First-principles data

| compound | space group | case | theory | result |
|---|---|---|---|---|
| YNi2In | P63/mmc | - | DFT-r2SCAN | lattice constant a 4.365 Å; lattice constant c 8.538 Å |
| HfTi2GeO8 | Cm | - | DFT-HSE06 | lattice constant a 12.27 Å; lattice constant b 3.769 Å; lattice constant c 6.584 Å |
| LaSe2 | C2/m | - | DFT-PBEsol | lattice constant a 7.214 Å; lattice constant b 13.66 Å; lattice constant c 4.289 Å |
| cubic KTaO3 | Pm-3m, cubic | substitutional Y on the Ta site (Y_Ta), 1 out of 7 | DFT-r2SCAN | lattice constant a 4.063 Å; mean distance from the doped site to its 6 nearest neighbours 2.205 Å; change in volume per atom 5.133 % |